We ran GGA-PBE on a sheet of Pb2SSe (+2% uniaxial strain in its plane, at right angles to a shortest lattice vector, other dimensions held) and found that its energy relative to the unstrained cell is 1.721 meV/atom and its uniaxial stress, positive in tension is 0.545 N/m. We ran HSE on HfO6SrTi2 in #155 and found that its magnetic moment is 0.20 μB/atom. When AlSn3 in #123 is calculated with GGA-PBE, the calculated band gap is 0.00 eV. We ran r²SCAN on Ag in #166 (remark: doubtful: it includes the strain energy of another functional's geometry) and found that its energy relative to the bcc structure is -28.02 meV/atom. We ran HSE06@PBE on AlGa5In2N8 in #8 (+4.5% biaxial strain in the (100) plane) and found that its calculated smallest direct gap is 2.033 eV. We ran r²SCAN on O5TaV in #11 (at 3 GPa) and found that its lattice constant a is 3.884 Å, its lattice constant b is 3.704 Å, its lattice constant c is 12.34 Å, its density is 5.833 g/cm³, its mean distance to the nearest neighbour is 1.796 Å and its shortest distance from V to its first shell of neighbours is 1.600 Å. When PS3Ti in #148 (+1% biaxial strain in the (0001) plane) is calculated with PBE+D3(BJ), the volume is 18.3 Å³/atom. When Co2NiRuSi8 in #160 (+2.25% biaxial strain in the (0001) plane) is calculated with GGA-PBE, the density of states within about 0.4 eV of the Fermi level is 0.365 states/eV per atom and the mean in-plane stress, positive in tension is 5.481 GPa. When ordered Ge0.25Si0.75O2 in #143 (+1% biaxial strain in the (10-10) plane) is calculated with rigid-ion Morse (force field), the energy relative to the unstrained cell is 2.045 meV/atom and the mean in-plane stress, positive in tension is 1.846 GPa. When HfO6Pb2Ti in #160 is calculated with MACE-MPA-0 (machine-learned potential), the energy relative to the Pmm2 structure is 4.52 meV/atom. We ran r2SCAN+rVV10 on AsCu4P3Zn4 in #215 (+1.5% biaxial strain in the (001) plane) and found that its density of states within about 0.4 eV of the Fermi level is 0.060 states/eV per atom and its mean in-plane stress, positive in tension is 1.437 GPa. When LiScS2 in R-3m (-1% biaxial strain in the (0001) plane) is calculated with r²SCAN (remark: without LO-TO splitting), the highest zone-center phonon is 379 cm-1.